Formula	Symmetry	Case	Theory	Remark	Isotropic ¹¹⁹Sn hyperfine coupling a [MHz]	Axial ¹¹⁹Sn hyperfine coupling b (A∥ = a + 2b) [MHz]
rutile SnO2	P42/mnm, No. 136	N-Zn pair (N(O)–Zn(Sn)), charge 0, spin 1/2, about C1 symmetry, nucleus: Sn with 6 O at 2.00 to 2.09 Å, 4.67 Å from the atom with the most spin	PBEsol on HSE06 geometries	the isotropic part lacks core polarization	12.9	-0.40